DFT results

At the ωB97M-V/SMD//B3LYP-D4 with no outer waters and a literature proton hydration energy level, the loss of H⁺ and H₂O from [Cu(C₂H₄NO₂)(H₂O)₄]⁺ to give [Cu(C₂H₄NO₂)(OH)(H₂O)₂] in water (ligand, in any protonation state: glycinate) (remark: this method missed its lab check; the method's mean absolute error on like measurements is 4.1 log units) shows an acid ionization constant (pK_a) at 25 °C of 5.5 and a Δ_rG⦵(25 °C) of 31.4 kJ mol⁻¹.

At the HSE06-D3(BJ)//r²SCAN+rVV10 level, the reaction Zr* + 4 F* + Hacac(g) → ZrF3(acac)(g) + HF(g) at the added Zr atom (originally bonded to 6 F) on β-ZrF₄(100) slab with one ZrF₄ unit added (lateral cell area of 1.54 nm²) (remark: r2SCAN+rVV10 missed its lab check on which materials etch) shows an energy of the overall reaction per atom removed of 1.40 eV.

At the DFT-LDA level, rutile-type TiO₂ ((111)-oriented film under -0.5% epitaxial strain, C2/m symmetry, axes of the ideal rutile cell, a ≤ b) (remark: not checked against measurements) shows a lattice parameter a of 4.535 Å, a b lattice parameter of 4.535 Å, a lattice constant c of 2.921 Å, a volume per f.u. of 30.04 Å³ and a max. cell-angle deviation from 90° of 0.3 degrees.

At the PBE0-D3(BJ) on r²SCAN+rVV10 geometries level, the reaction Si-O + H2 → Si-H + H-O of one molecule with one Si-O bond in amorphous organosilicate dielectric (SiCOH) averaging 0.67 methyl groups per silicon atom (simulated as Si₂₇C₁₈O₄₅H₅₄) (attack at the Si of one SiO3C1 unit, 1.64 Å bond taken as typical, leaving O shared by 2 Si with a bridging angle of 134°) (remark: barely checked against measurements; the glass is a bond-switching model; probably about 0.2 eV too low, to judge by coupled cluster on molecules) shows an E_TS (vs. free gas + empty glass) of 2.68 eV and an E_TS − E(lowest state of the molecule beside the bond) of 2.79 eV.

At the scalar-relativistic ωB97M-V level, an isolated pair of neutral B and N atoms (lowest electronic state found, head-on collision, by centre-of-mass energy) (remark: not checked against measurements) shows a minimum approach distance at an energy of 1000 eV of 0.1889 Å and a minimum approach distance at an energy of 3000 eV of 0.0970 Å.

According to HSE06 ΔSCF on r²SCAN+rVV10 geometries, a surface O atom (bonded to Si, and to Si of the adsorbate; 0.1 Å above the adsorbate-free surface's top heavy atom) beside the adsorbed product of the step O-Si(SiCl3)Cl2* + H → O-Si(SiCl3)Cl* + HCl (earlier: Si2Cl6 binds at O-H and loses Cl as HCl; SiCl3 = trichlorosilyl) on α-cristobalite SiO2(101) with 4.9 single silanols per nm² (coverage 0.61 per nm²) (remark: its lab check passed, but had no case like this; the product may have lower forms) has an O 1s BE (vs. E_vac of the adsorbate-free surface, one-point calibration to experiment) of 537.91 eV and an E_B(O 1s) − E_B(substrate O 1s) of -0.04 eV.

At the PBE0-D3(BJ) level, gaseous ReCl6 (remark: spin-orbit coupling is treated only roughly) shows a magnitude of the dipole moment of 0.00 D, a HOMO level of -8.20 eV, a calculated ΔE_HOMO-LUMO of 2.10 eV, a zero-point vibrational energy (ZPVE) of 20.7 kJ mol⁻¹, a standard-state entropy at 298 K of 428 J/(mol K) and a harmonic wavenumber of the most intense infrared absorption of 375 cm⁻¹.

At the LAK ΔSCF on r²SCAN geometries level, an O atom (bonded to 3 Hf at 2.00 to 2.12 Å; 4.4 Å into the monoclinic HfO2(010) from the electrode's outer plane) in a stack of stack of HfO₂ (monoclinic, (010) orientation) between TiN(001) electrodes with its oxygen content raised by 7.5 atoms/nm² (remark: atoms' shifts narrowly missed their lab check; one small model of the interface; the shift's zero is unsure by a few tenths of an eV) shows an O 1s binding energy shift relative to the average in monoclinic HfO₂(010) at 3 to 5.5 Å from the metal of -0.28 eV.

According to HSE06 ΔSCF on r²SCAN+rVV10 geometries, a surface O atom (bonded to 2 Al; accepting an H bond from N; 1.9 Å below the adsorbate-free surface's top heavy atom) beside reacted Ta(NMe2)5 (turned into C10H31N5Ta (with H from the slab, on O)) on amorphous Al₂O₃ with a surface OH density of 7.2 nm⁻² (at a coverage of 0.45/nm²) (remark: its lab check passed, but had no case like this; one small patch, and a learned potential made the glass; the surface is metastable, as it has a lower form; other products may be lower) has an O 1s BE (vs. E_vac of the adsorbate-free surface, one-point calibration to experiment) of 534.69 eV and an E_B(O 1s) − E_B(substrate O 1s) of -1.30 eV.

According to ωB97X-D3(BJ), the product complex of the gas-phase abstraction RhCl3 + SiH3 → RhCl2 + SiH3Cl (doublet) has a distance between the Rh and Cl atoms whose bond is broken in the reaction of 2.48 Å, a Mayer bond index of the Rh-Cl bond that the reaction cleaves of 0.38, a d(Si–Cl) for the bond formed by the reaction of 2.09 Å and a Mayer bond order of the Si–Cl bond formed in the reaction of 0.98.

According to r²SCAN+rVV10//rev-vdW-DF2, the bond-breaking step that turns adsorbed CH₂CCH₂ into adsorbed CH₂CCH plus hydrogen adatom on Al/Rh-terminated RhAl(110) (remark: not checked against measurements) has a reaction energy for separately adsorbed reactants and products of -0.46 eV.

At the r²SCAN+rVV10 on rescaled r²SCAN geometries level, neutral V_Pt in platinum (space group Fm-3m) (remark: not checked against measurements; run without spin, though r2SCAN would give the crystal moments) shows an energy of formation of 0.74 eV. As measured, Pt (fcc, Fm-3m) has a vacancy formation energy of 1.35 eV.

At the PBEsol ΔSCF on r²SCAN+rVV10 geometries level, an N atom (bonded to 2 C and Sn; one of 2 alike) of intact adsorbed Sn(NMe2)4 on bare Mo(110) (coverage 0.89 per nm²) (remark: its lab check passed, but had no case like this; at best metastable, as a reacted form is lower) shows a N 1s core-level binding energy (CLBE, Fermi-level reference, aligned to one measured peak) of 397.79 eV.

According to r²SCAN+rVV10 on rescaled rev-vdW-DF2 geometries, Cl in place of one Si atom in the top plane of the Mo/Si-terminated tetragonal MoSi2(110) surface (Cl relaxes off the site) (remark: the same calculation in rev-vdW-DF2 missed its lab check on pure metals) has a Cl_Si defect formation energy with chemical potentials fixed by gas-phase HCl minus ½ H₂ for Cl and the elemental solid for Si of -0.35 eV and a segregation energy relative to the equivalent site 4.5 Å below the surface (negative if this site is favored) of -4.60 eV.

At the PBEsol + Boltzmann transport with a constant relaxation time level, RuLa₃I₃ (space group P2₁/m) (at the r2SCAN equilibrium geometry, lattice constants ordered b < a < c) (remark: the same calculation in r2SCAN missed its lab check on Hall coefficients for a constant mean free path; without dispersion, so weakly bound layers or chains may lie too far apart; its Fermi surface is small, so slight doping could change this greatly; it has a gap, or nearly one, in some functional, so may be no metal; so anisotropic that a polycrystal's value can lie far from the mean) shows an orientationally averaged weak-field ordinary Hall coefficient at 295 K of 230 ×10⁻¹⁰ m³/C.

According to RPBE//r²SCAN+rVV10, the removal of one surface atom as GaCl3(g) on initially bare a-InGaZnO₄ with 6.0 HCl adsorbed per nm² (lateral cell area of 1.16 nm²) (remark: not checked against measurements; a rebuilt layer, which a real surface needn't reach; an upper bound; one patch of a glass that a learned potential made) has a removal energy of the most easily removed site found, with surface species providing any ligands of 1.41 eV.